* O vacancy with added H and F near the interface of orthorhombic Hf0.5Zr0.5O2(100) on amorphous SiO2, 0.7 Å beyond interface 1, inside orthorhombic Hf₀.₅Zr₀.₅O₂: TASK (remark: one site in one model; a metastable level in HSE06; its depth differs with its charge; the same calculation in HSE06 missed its lab check) transition level above valence band of orthorhombic Hf0.5Zr0.5O2 (+1/0) 2.30 eV, transition level above valence band of orthorhombic Hf0.5Zr0.5O2 (0/-1) 5.10 eV